Simulation summary

* W3Mn3Pt2 in P-6m2, -3% biaxial strain in the (11-20) plane: LAK density of states within about 0.2 eV of the Fermi energy 0.727 states/eV per atom
* ScB3N4 in Pmm2, in the AlB3N4 lattice: vdW-DF-cx density of states within about 0.2 eV of the Fermi energy 0.165 states/eV per atom
* Sn2Ag3Li3 in R3m, [1-100] axis strained uniaxially by +0.5%: DFT (r2SCAN) density of states within about 0.2 eV of the Fermi energy 0.245 states/eV per atom, strain energy E_s -0.255 meV atom⁻¹, longitudinal stress in uniaxial tension (+) or compression (−) -0.285 GPa
* Ge3C in P3m1, [11-20], [1-100] shear strain component = +3.38%: GFN1-xTB (tight binding) density of states within about 0.2 eV of the Fermi energy 0.114 states/eV per atom, strain energy E_s 2.020 meV atom⁻¹, τ_shear 0.987 GPa